Calculated properties

* C18H10F4N2O5Zn [P-1]: r²SCAN+rVV10 mean Bader atomic volume of nitrogen 13.6 Å3, mean Bader atomic volume of hydrogen 5.1 Å3, mean Bader atomic volume of zinc 10.1 Å3, mean Bader atomic volume of carbon 9.0 Å3, mean Bader atomic volume of oxygen 16.9 Å3, mean Bader atomic volume of fluorine 15.4 Å3
* ordered Ba0.5Sr0.5PdAs [P-3m1]: r²SCAN+rVV10 wavelength of the reflectance dip 530 nm, reflectance R(λ_dip) 32 %
* Ni8In2Bi [P4/mmm]: DFT (r2SCAN) mean Bader charge on nickel atoms -0.15 e, mean Bader charge on indium atoms 0.54 e, mean Bader charge on bismuth atoms 0.15 e
* PtAu [R-3m]: DFT (r2SCAN) mean atomic volume 16.3 Å3/atom
* CaYPd6 [P-6m2]: DFT (r2SCAN) Im ε_inter at ħω = 0.5 eV 61, Im ε_inter at ħω = 0.75 eV 29, Im ε_inter at ħω = 1 eV 22, Im ε_inter at ħω = 1.25 eV 19, Im ε_inter at ħω = 1.5 eV 15, Im ε_inter at ħω = 2 eV 13
* KAlAs2O7 [P-1]: DFT (r2SCAN) formation enthalpy -1.98 eV per atom
* LaPd4Ga8 [I4/mmm]: DFT (r2SCAN) mean Bader charge on lanthanum atoms 1.47 e, mean Bader charge on palladium atoms -0.68 e, mean Bader charge on gallium atoms 0.16 e
* La2RhCuZn4 [Amm2]: DFT (r2SCAN) Cu 3d orbital occupancy per atom 9.7, Cu 3d-band center vs. EF (occupied states) -3.48 eV, Zn 3d orbital occupancy per atom 10, Zn 3d-band center vs. EF (occupied states) -7.27 eV
* LiGaGe [P6_3mc]: DFT (r2SCAN) formation enthalpy -0.32 eV per atom
* Cs2Pb(NO3)2Cl2 [I4_1/amd]: r²SCAN+SOC energy separation of the spin-split valence bands 0.00 meV, k-linear spin-splitting coefficient of the valence band 0.00 eV Å, energy separation of the spin-split conduction bands 0.00 meV, SOC-induced spin-splitting parameter α (conduction band) 0.00 eV Å
* Tc2O3Br4 [C2/m]: r²SCAN+rVV10 electronic DOS at the Fermi energy 0.11 per eV per atom
* La2Au2Bi [P4/mbm]: r²SCAN+rVV10 minimum Au–Au interatomic distance 2.80 Å, minimum La–Au interatomic distance 3.11 Å, minimum Au–Bi interatomic distance 3.19 Å
* Ca2AgSn3 [Cm]: DFT (r2SCAN) reflectance at 450 nm 59 %, reflectance at 550 nm 57 %, reflectance at 633 nm 57 %, reflectance at 650 nm 57 %
* Rh2Zn2Ge [P4/mbm]: DFT (r2SCAN) Vzz(Ge) 21.4 ×10²¹ V/m², EFG asymmetry parameter η at the Ge site 0.00, Ge NQCC (absolute value) 101 MHz, highest Ge NQR frequency 16.9 MHz
* ordered Fe2CoGe0.5Si0.5 [P-4m2]: DFT (r2SCAN) reflectance at 450 nm 52 %, reflectance at 550 nm 58 %, reflectance at 633 nm 64 %, reflectance at 650 nm 63 %
* La6RhGe2S14 [P1]: DFT (r2SCAN) formation enthalpy -1.84 eV per atom
* Ba2MgAg3In4 [P-4m2]: DFT (r2SCAN) CIELAB lightness L* 81, CIE 1976 a* coordinate 6, yellowness (b*) 11, C*ab 12
* Zr8CN2 [C2/m]: DFT (r2SCAN) mean Bader atomic volume of zirconium 19.7 Å3, mean Bader atomic volume of carbon 14.4 Å3, mean Bader atomic volume of nitrogen 13.1 Å3
* Pt6Cu5Si [Immm]: DFT (r2SCAN) minimum Pt–Si interatomic distance 2.51 Å, minimum Pt–Cu interatomic distance 2.55 Å
* ordered YTe0.25Se0.75 [P6_3/mmc]: r²SCAN+rVV10 width of the hyperbolic region 0.00 eV, average imaginary part of the interband relative permittivity (800–2500 nm) 35
* Rb2GeSb2 [Ibam]: r²SCAN+rVV10 Vzz(Rb) 4.49 ×10²¹ V/m², EFG asymmetry parameter η at the Rb site 0.27, Rb NQCC (absolute value) 14.5 MHz, highest Rb NQR frequency 7.33 MHz, Vzz(Ge) -1.01 ×10²¹ V/m², EFG asymmetry parameter η at the Ge site 0.91
* KTlCrO4 [Cmcm]: DFT (r2SCAN) DOS effective mass md* of the conduction band 1.2 m0, 300 K effective density of conduction-band states NC 3.1e+19 per cm³, ΔE to next CB 0.26 eV, effective mass (holes) 2.9 m0, DOS effective mass m*_DOS (holes) 4.3 m0, effective density of states for holes at T = 300 K 2.3e+20 per cm³
* Fr5HI4 [I4]: r²SCAN+rVV10 energy above the hull (EAH) 72 meV atom⁻¹, theoretical density 4.93 g/cm³, formation energy per atom including spin-orbit coupling -1.361 eV per atom
* RbSb2F7 [P21/c]: r²SCAN+rVV10 mean Bader charge on rubidium atoms 0.93 e, mean Bader charge on antimony atoms 2.24 e, mean Bader charge on fluorine atoms -0.77 e